DFT results

compound	system	functional	remark	¹¹⁵In nuclear quadrupole coupling constant [MHz]
cubic indium(III) oxide	substitutional Ag on the In site, charge +1, spin 1/2, on the In site with 6 O at a mean 2.18 Å, about Ci symmetry, nucleus: In with 6 O at 2.13 to 2.22 Å, 3.87 Å from the atom with the most spin, mean of 2 alike	r2SCAN on HSE06 geometries	the sign means little, as η is near 1	-102